At the PBEsol on HSE06 geometries level, a defect pair of C at the B position and C at the N position in h-BN in P6_3/mmc, #194 (at the measured lattice, charge +1, spin 1/2, about C2v symmetry, nucleus: N with 3 B at 1.43 to 1.46 Å, 2.57 Å from the atom with the most spin, mean of 2 alike) shows an isotropic ¹⁴N hyperfine coupling a of 0.40 MHz, an axial ¹⁴N hyperfine coupling b (A∥ = a + 2b) of 1.49 MHz, a quadrupole coupling eQVzz/h of ¹⁴N of -0.36 MHz and a net spin on the atom (in its Voronoi cell) of 0.029 electrons.

According to RPBE//rev-vdW-DF2, atomic chlorine on the Ni-terminated (100) surface of δ-Ni2Si (lattice axes b < a < c), precovered with 15.3 Si atoms per nm² (in-plane cell area 1.05 nm²) (remark: the same calculation in rev-vdW-DF2 missed its lab check on clean surfaces) has an adsorption energy (negative if bound) of -3.13 eV and a change in adsorption energy from the clean surface (positive if weaker) of -0.05 eV.

According to rev-vdW-DF2, the band of the rock of CH3 bonded to Si (mixed with the antisymmetric Si-C stretch of CH3 bonded to Si; the 2nd highest in wavenumber of 3 such; 2 modes per cell) at the reacting site after the step N-H* + SiMe3(NMe2) → N-SiMe3* + HNMe2 on aminated monoclinic HfO2(001) with 3.8 bridging NH2 and 3.8 bridging OH per nm² (in-plane cell area of 1.1 nm²) (remark: not checked against measurements; the product may have lower forms) has an infrared intensity (per cell, field normal to the surface) of 1.1 km/mol.

At the LAK on r2SCAN geometries level, an O atom (bonded to 1 In and 2 Ga; 3.33 Å from the defect) at an O vacancy with one H 2.1 Å away (charge -1; as H on metal; the missing O was bonded to 3 Ga; the metals nearest to the vacant site are Ga at 1.7 Å, In at 1.7 Å, Ga at 2.7 Å, Ga at 3.3 Å and Ga at 3.4 Å) in amorphous In-Ga-O with In:Ga = 1:1 (remark: such values missed their lab check; a learned potential made the glass; metals trap two of the electrons, and in HSE06 such forms are almost never as stable as charge +1; includes a lasting rearrangement of the glass) shows a quadrupole coupling C_Q of ¹⁷O of 3.24 MHz.

According to LC-ωPBE, a C dangling bond on a C adatom above a subsurface second-layer C, back-bonded to three Si, near the interface of SiO2 with the polar (0001) and (000-1) faces of 4H-SiC (0.5 Å into the amorphous SiO2 from interface 1, the Si face, (0001), of 4H-SiC against SiO2, total charge 0, reaction: C• + HF → C-F + H) (remark: one path at one site in one model; the released atom ends up bonded, not free; an end point may not be fully relaxed; not checked against measurements) has an energy of the final state relative to the neutral dangling bond alone and HF in the gas of -0.75 eV.

At the r2SCAN on HSE06 geometries level, a defect pair of Al at the Zr position and Y at the Hf position in ordered Hf0.5Zr0.5O2 in Pc, #7 (polar orthorhombic phase, Hf and Zr in alternate (001) planes, charge -1, spin 1/2, about C1 symmetry, nucleus: O with 1 Al at 1.92 Å, 1 Zr at 2.40 Å and 1 Y at 2.43 Å, with the most spin) (remark: this charge is never the stable one) shows a quadrupole coupling eQVzz/h of ¹⁷O of -12.2 MHz and a net spin on the atom (in its Voronoi cell) of 0.748 electrons.

According to LAK on r2SCAN geometries, BAs (F-43m) with Si on 1.56% of the B sites (5.7×10²⁰ cm⁻³) (periodic array of neutral dopants, at the undoped r2SCAN lattice, no spin-orbit coupling) (remark: not checked against measurements) has a number of free electrons per dopant of 1.

At the optB88-vdW//rev-vdW-DF2 level, the reaction Al(CH3)2* + CuI* → Al(CH3)2I* + Cu* on Al/Cu-terminated θ-CuAl2(101) (remark: this method puts whole depositions too far uphill; an adsorbate has partly split) shows a reaction energy (each species adsorbed separately) of 0.05 eV.

At the r2SCAN with semicore states level, an In atom (bonded to 6 O at 2.13 to 2.23 Å) in amorphous In-Zn-O with In:Zn = 1:5 (undefected host, quenched structure no. 3) (remark: such values missed their lab check, which had only other elements; a learned potential made the glass) shows a quadrupole coupling C_Q of ¹¹⁵In of 105 MHz.

At the r2SCAN+rVV10 level, cation-anion co-doped m-HfO2 (P21/c), Y on 6.25% of cation sites, H on 3.12% of anion sites (zero external stress, random alloy modelled by one Hf30Y2O62H2 SQS) shows a monoclinic angle of 99.2 degrees and a volume per cation site of 34.59 Å³.

At the r2SCAN-D4/SMD//B3LYP-D4 level, Zr–O bond cleavage in ZrF3-OZr(OH)3 (a cluster model of ZrO2) by OH⁻ in aqueous solution (hydrolytic pathway, 1 M etchant, 3 added explicit waters) (remark: this method missed its lab check; includes the metal's uptake of water; the metal may hold too few waters; forms with a further bridge, which can be much lower, were left out) shows a Gibbs energy of the reactant complex relative to the separated reactants (25 °C) of -155.0 kJ/mol and a Gibbs energy of the transition state relative to the separated reactants (Zr-O breaks, 25 °C) of -97.1 kJ/mol.

At the ωB97M-V//ωB97X-D3(BJ) level, the gas-phase protonolysis CpIn + PH3 → In(PH2) + CpH (remark: this method missed its lab check on activation energies) shows an activation enthalpy at 298 K (from separated reactants, singlet path) of 142.2 kJ/mol.

At the r2SCAN+rVV10 level, the band of the antisymmetric Hf-Cl stretch of Cl bonded to Hf (one mode per cell) at the reacting site after the step O-H* + HfCl4 → O-HfCl3* + HCl on amorphous SiO2 with 4.1 OH per nm² (1.5 nm² cell) (remark: such values missed their lab check in r2SCAN+rVV10; one small patch, and a learned potential made the glass; the product may have lower forms; less sure, as it couples to atoms that were held) shows a harmonic wavenumber of 328 cm-1 and a harmonic wavenumber with D in place of H of 324 cm-1.

According to optB86b-vdW, the PtS2/Al2Te3 heterobilayer with polar α-In2Se3-type Al2Te3 ((2×2)/(√3×√3)R30° supercell, polar layer strained to match, polarization pointing toward PtS2 on its tetrahedral side) (remark: not checked against measurements; rough, as the gap is nearly or fully closed) has a conduction band offset (PtS2's edge minus the polar layer's) of -0.951 eV and a conduction band edge of PtS2 relative to the vacuum below the polar layer of -5.661 eV.

At the ωB97M-V/SMD//B3LYP-D4 with no outer waters level, [Sn(CH2N5)(OH)(H2O)2](aq) (distorted seesaw, singlet, ligand bound by 1 ring N; ligand, in any protonation state: 5-aminotetrazolate) shows an intrinsic atomic orbital charge on Sn of 1.08 e, an intrinsic atomic orbital charge on the 5-aminotetrazolate ligand of -0.66 e, an intrinsic atomic orbital charge on the hydroxide ligand of -0.59 e, a mean intrinsic atomic orbital charge per water ligand of 0.08 e and an intrinsic atomic orbital charge on the most positive H of 0.424 e.

At the HSE06 ΔSCF on r2SCAN geometries level, a defect pair of La at the Ca position and O at the F position in fluorite CaF2 (charge 0, atom: Ca with 1 O at 2.31 Å and 7 F at 2.36 to 2.42 Å, 2.3 Å from the defect) (remark: such values missed their lab check, which had only other elements) shows a core-level Ca 2p binding-energy shift (relative to the perfect crystal) of -0.60 eV.

At the DFT-HSE06 level, a missing arsenic atom near the interface of Al0.25Ga0.75As coherently grown on GaAs(001) (3.5 Å into the GaAs from interface 1, at a site bonded to 4 Ga, Fermi level at the VBM of GaAs, against grey As) (remark: one site in one model; not checked against measurements) shows a formation energy (charge +3) of 3.15 eV, a formation energy (charge +2) of 3.24 eV, a formation energy (charge +1) of 3.01 eV, a formation energy (charge 0) of 3.76 eV and a formation energy (charge -1) of 4.36 eV.

According to PBE0-D4//rev-vdW-DF2, the sublimation Fe2(C9H20N3)2(hmds)2(s) → Fe2(C9H20N3)2(hmds)2(g) (C9H20N3 has SMILES CCN(CC)C(=[N-])N(CC)CC) (molecular crystal, space group P-1, 2 formula units per primitive cell) (remark: the same calculation in rev-vdW-DF2 missed its lab check on differences between like compounds; the crystal's bond lengths may be wrong, to judge by measurements) has a static sublimation energy (no vibrations) of 155.6 kJ/mol, a sublimation enthalpy at 298 K (estimated as the static energy minus 2RT) of 150.6 kJ/mol and a D4 dispersion part of the static sublimation energy of 190.1 kJ/mol.

At the ωB97X-D3(BJ) level, the In(CH3)3 + TiCl4 → In(CH3)2Cl + Ti(CH3)Cl3 ligand-exchange transition state in the gas phase (singlet reaction channel) shows a magnitude of the imaginary frequency of 83 cm-1 and a total Hirshfeld charge on the first reactant's atoms of -0.07 e.

At the HSE06 on r2SCAN+rVV10 geometries level, antipolar orthorhombic Pbca Hf0.5Zr0.5O2 with a calcium cation fraction of 6.25% and a compensating oxygen-vacancy concentration of 3.12% of O sites (in-plane cell vectors of the polar phase's (001) plane scaled by 0% biaxial strain, own orientation of lowest energy, one special quasi-random Hf15Zr15Ca2O62 cell) (remark: not checked against measurements) shows an energy relative to the polar Pca21 film of -11.5 meV per formula unit.

According to RPBE//r2SCAN+rVV10, the reaction SnH2* → SnH* + H* (decomposition of an adsorbed fragment; the group's H moves to a surface Si atom that is two bonds from its site) bridging the two atoms of one dimer (Si and Si) on otherwise clean Si0.5Ge0.5(001)-2×1 with its in-plane lattice constant fixed to that of Si (strain −2.0%) (A = 2.36 nm² per surface cell) (remark: r2SCAN+rVV10 missed its lab check on barriers; may be too high, as neighbouring dimers tilt alike at a saddle; may include a dimer's change of tilt; one random arrangement of the alloy) has an activation barrier of 0.40 eV and a reverse barrier of 1.07 eV.

According to DFT-r2SCAN, Ru in Fm-3m, #225 ([210] tensile deformation with full transverse and shear relaxation) has a Young's modulus (at small strain) of 431 GPa.

According to PBEsol on HSE06 geometries, a defect pair of Ta at the Sn position and Zn at the Sn position in rutile SnO2 in P4_2/mnm, #136 (charge +1, spin 1, about C1 symmetry, nucleus: Sn with 6 O at 2.03 to 2.07 Å, 4.7 Å from the atom with the most spin) (remark: not a gapped ground state in this method; the isotropic part lacks core polarization) has an isotropic ¹¹⁹Sn hyperfine coupling a of 28.5 MHz and an axial ¹¹⁹Sn hyperfine coupling b (A∥ = a + 2b) of -0.12 MHz.

At the HSE06 + transition-state theory with a kT/h prefactor level, V_N near the Si3N4/Si(001) interface (0.5 Å into the Si from interface 2, total charge +1, reaction: among the atoms of the N vacancy + H2, a step that breaks Si-Si and H-H and forms Si-H, Si-H and Si-H) (remark: one path at one site in one model; a more direct path may be much lower; not checked against measurements) shows a log10 of the zero-point-corrected forward rate per second (at 125 °C) of 8.8, a log10 of the zero-point-corrected forward rate per second (at 400 °C) of 10.7, a log10 of the zero-point-corrected reverse rate per second (at 125 °C) of -5.2 and a log10 of the zero-point-corrected reverse rate per second (at 400 °C) of 2.4.